Zr2Zn (I4/mmm)
functional: MACE-MPA-0 (machine-learned potential)
cell volume per atom: 20 Å³/atom

AlHgO2 (R-3m), at 4 GPa
functional: PET-MAD-S 1.6 (machine-learned potential)
cell volume per atom: 11 Å³/atom

ordered Cd0.5Zn0.5Te (R3m), -2% biaxial strain in the (0001) plane
functional: PBE
cell volume per atom: 32 Å³/atom

W2Mo2Te5SSe2 (Cm), -1.2% biaxial strain in the (100) plane
functional: r2SCAN+rVV10
cell volume per atom: 23 Å³/atom